{"formula": "monoclinic HfO2", "case": "S at the O position adjacent to Zr at the Hf position", "xc": "r2SCAN", "remark": "S_O–Zr_Hf(+6) has rearranged away from the named sites; S_O–Zr_Hf(+6) may not be converged", "metastable ε(6+/5+) − Ev [eV]": 0.59}